First-principles data

compound & space group & case & functional & Seebeck coefficient at 900 K and a carrier concentration of 1e+18 cm⁻³ [μV K⁻¹] & Seebeck coefficient at 900 K and a carrier concentration of 1e+19 cm⁻³ [μV K⁻¹] & Seebeck coefficient at 900 K and a carrier concentration of 1e+20 cm⁻³ [μV K⁻¹] \\
\hline
Mg3HgSe4 & Pmn21 & electrons & HSE06 with spin–orbit coupling & -435 & -243 & -90 \\